Calculated properties

Calculations on AsF9MoO (P21/c, #14) with r2SCAN+rVV10 yield a number of electrons in occupied 2p states per O atom of 4.3, a barycentre of the filled part of the O 2p band referenced to the valence band edge E_v of -1.47 eV, a number of electrons in occupied 2p states per F atom of 5.5 and a barycentre of the filled part of the F 2p band referenced to the valence band edge E_v of -2.13 eV.
With r2SCAN + spin-orbit coupling, we obtain for titanyl sulfate (C2/c, #15) a valence-band spin splitting Δ_v of 0.00 meV, a spin-splitting coefficient α_VB of 0.00 eV Å, an energy separation of the spin-split conduction bands of 0.00 meV and a conduction-band spin-splitting constant α of 0.00 eV Å.
With DFT-r2SCAN, we obtain for Ba2Zn3In4Al (P-4m2) (remark: metallic, and in good metals electrons carry most of the heat) a Pugh ratio (K/G) of 2.05, a compressional wave velocity of 3.57 km s⁻¹, a S-wave velocity V_S of 1.94 km s⁻¹, an average speed of sound of 2.17 km s⁻¹, a θ_D of 219 K and a minimum lattice thermal conductivity of 0.48 W/m·K.
Calculations on LaPd3PtB (P6/mmm) with DFT-r2SCAN yield an EFG tensor eigenvalue V_zz for Pd of -10.4 ×10²¹ V/m², a Pd quadrupolar asymmetry parameter η_Q of 0.99, a Pd NQCC (absolute value) of 165 MHz, a highest Pd NQR frequency of 43.9 MHz, an EFG tensor eigenvalue V_zz for B of -0.52 ×10²¹ V/m² and a B quadrupolar asymmetry parameter η_Q of 0.00.
Calculations on FeSb2Y6 (P-62m, #189) with r2SCAN+rVV10 yield a d ln M/d ln V of 1.09 and a bulk modulus (K) of 62.7 GPa.
With r2SCAN+U, we obtain for CoMn3O8 (P63mc, #186) a conduction-band effective mass of 6.00 mₑ.
Calculations on GaPSe4 (P-42c, #112) with DFT-r2SCAN yield a band gap E_g neglecting spin-orbit coupling (r2SCAN) of 1.70 eV.
With DFT-r2SCAN, we obtain for Ba2Mg5Sn3 (Ibam, #72) an EFG tensor eigenvalue V_zz for Ba of 2.92 ×10²¹ V/m², a Ba quadrupolar asymmetry parameter η_Q of 0.49, a Ba NQCC (absolute value) of 16.6 MHz and a highest Ba NQR frequency of 8.65 MHz.
With DFT-r2SCAN, we obtain for MoFeNi2 (I4/mmm) a calculated E_gap of 0.00 eV.
With DFT-r2SCAN, we obtain for CaRhRuSi2 (I-4m2, #119) a nearest-neighbour Rh–Si distance of 2.37 Å, a nearest-neighbour Ru–Si distance of 2.37 Å and a nearest-neighbour Ca–Si distance of 3.20 Å.
Calculations on Sr2Rh3CuSb4 (P-4m2) with DFT-r2SCAN yield a number of electrons in occupied 5p states per Sb atom of 3.7 and a centroid of the occupied Sb 5p PDOS (E_F = 0) of -3.49 eV.
With DFT-r2SCAN, we obtain for CaMg14Ti (Pm) a calculated E_gap of 0.00 eV.
With r2SCAN+U, we obtain for EuFe6O34P8Rb7 (P-1, #2) an energy above the ground-state hull of 0.0 meV/atom and a mass density of 3.76 g cm⁻³.
With DFT-HSE06, we obtain for KO2Pb (P-1, #2) a calculated smallest direct gap of 2.68 eV, a calculated E_g (with SOC) of 2.55 eV and a calculated E_g^dir (with SOC) of 2.68 eV.
With r2SCAN+U, we obtain for C2MnO6Sr (R-3, #148) a m* of holes parallel to the (001) plane of 11 mₑ.
Calculations on Au3Ga3La (Pmmn, #59) with DFT-r2SCAN yield a bare conduction-electron plasma energy E_p of 4.45 eV, a minimum unscreened ħω_p over polarizations of 3.98 eV, a ħω of the lowest plasmon of 13.19 eV, a Q_LSP (−ε′/ε″) at 633 nm of 0.38, a solar absorptance α_s (opaque) of 36 % and a visible light transmittance of a 10 nm film of 24 %.
With DFT-r2SCAN, we obtain for ferroelectric cesium dihydrogen phosphate an EFG tensor eigenvalue V_zz for Cs of -1.01 ×10²¹ V/m², a Cs quadrupolar asymmetry parameter η_Q of 0.80, a Cs NQCC (absolute value) of 0.084 MHz, a highest Cs NQR frequency of 0.017 MHz, an EFG tensor eigenvalue V_zz for P of -3.77 ×10²¹ V/m² and a P quadrupolar asymmetry parameter η_Q of 0.73.
Calculations on CCuFKO3 (Pmc21, #26) with DFT-r2SCAN yield a splitting between the top valence band and the next same-spin band of 0.17 eV.
Calculations on Dy3FeGaSe7 (P63, #173) with DFT-r2SCAN yield a m* of holes parallel to the (001) plane of 5.3 mₑ and a hole effective mass along [001] of 1.9 mₑ.
Calculations on Al11Y (I41/amd, #141) with DFT-r2SCAN yield a real part of the relative permittivity at 633 nm of -44 and an imaginary part of the dielectric function at 633 nm of 27.
Calculations on lanthanum stannate (Fd-3m, #227) with DFT-r2SCAN yield a number of electrons in occupied 5d states per La atom of 1.1, a barycentre of the filled part of the La 5d band referenced to the valence band edge E_v of -2.15 eV, a number of electrons in occupied 4f states per La atom of 0.2, a barycentre of the filled part of the La 4f band referenced to the valence band edge E_v of -1.32 eV, a number of electrons in occupied 5s states per Sn atom of 0.7 and a barycentre of the filled part of the Sn 5s band referenced to the valence band edge E_v of -5.84 eV.
With r2SCAN+rVV10, we obtain for C16H12N8PdPtS4 (C2/m, #12) a mean Bader charge on palladium atoms of 0.37 e, a mean Bader charge on platinum atoms of 0.70 e, a mean Bader charge on carbon atoms of 0.56 e, a mean Bader charge on nitrogen atoms of -1.39 e, a mean Bader charge on hydrogen atoms of 0.11 e and a mean Bader charge on sulfur atoms of -0.06 e.
Calculations on GaPd2SbZr2 (I-42d, #122) with DFT-HSE06 yield a calculated E_gap of 0.76 eV.
With DFT-r2SCAN, we obtain for Al2Se2Y5 (Cmce, #64) a spontaneous magnetization of 0.15 T and a spin polarisation at the Fermi level of 37 %.
Calculations on lead metastannate (Fd-3m, #227) with DFT-r2SCAN yield an average Bader volume per Pb atom of 24.0 Å^3, an average Bader volume per Sn atom of 10.0 Å^3 and an average Bader volume per O atom of 13.6 Å^3.
Calculations on BiIn2Te3 (Immm, #71) with r2SCAN+rVV10 yield a formation energy from the elements of -0.31 eV atom⁻¹.
With DFT-r2SCAN, we obtain for Yb2MnS4 (Fd-3m) a real part of the relative permittivity at 633 nm of 3.7 and an imaginary part of the dielectric function at 633 nm of 2.2.
Calculations on Ba2CuZnO2Se2 (P3m1) with DFT-r2SCAN yield a mean Bader charge on barium atoms of 1.50 e, a mean Bader charge on copper atoms of 0.66 e, a mean Bader charge on zinc atoms of 0.93 e, a mean Bader charge on oxygen atoms of -1.33 e and a mean Bader charge on selenium atoms of -0.97 e.
Calculations on C36H16N4O2 (P-1, #2) with r2SCAN+rVV10 yield an electron effective mass at 2° from the b axis of 1.2 mₑ, a m_e* (5° from a*) of 5.6 mₑ and an electron effective mass in a direction tilted 5 degrees from the c axis of 34 mₑ.
With DFT-r2SCAN, we obtain for diopside (calcium magnesium metasilicate) (C2/c, #15) an elastic constant C44 of 82.9 GPa, an elastic constant C55 of 58.9 GPa, an elastic constant C66 of 76.6 GPa, an elastic constant C15 of 20.6 GPa, an elastic constant C25 of 12.5 GPa and an elastic constant C35 of 22.6 GPa.
With DFT-r2SCAN, we obtain for C2LuO6Tl (C2/c, #15) an electron density-of-states effective mass of 1.9 mₑ, an effective density of states in the conduction band at 300 K of 6.5e+19 per cm³, an energy of the next conduction band above the lowest one of 0.02 eV, an effective mass of holes of 3.3 mₑ, a valence-band density-of-states effective mass of 6.7 mₑ and an effective density of states in the valence band at 300 K of 4.4e+20 per cm³.
Calculations on Ge7Pd12Sr2 (P-6, #174) with DFT-r2SCAN yield a Fermi-level density of states of 0.48 per eV per atom.